Formula & Case & Functional & Remark & Transition level above valence band of 4H-SiC (-1/-2) [eV] & Transition level above valence band of 4H-SiC (-1/-3) [eV] \\
\hline
Si-site V near the boundary between SiO2 and polar-face 4H-SiC & site bound to 4 C in 4H-SiC, 1.3 Å from interface 2, where its (000-1) carbon face meets SiO2 & HISS & one site in one model; one charge is only metastable; includes a wider rearrangement of the stack; not converged with the cell's size & 4.23 & 3.87 \\